crystal & space group & functional & result \\
\hline
ScRhSe & F-43m & the relaxation of a second structure type (r2SCAN) & calculated Kohn–Sham gap of the ZrBeSi-type polymorph relative to the original structure 0.00 eV; volume change on transformation to the ZrBeSi-type structure -4.6 % \\
Sr6Mg7H26 & C2/m & hybrid DFT (HSE06) & calculated direct band gap 4.32 eV \\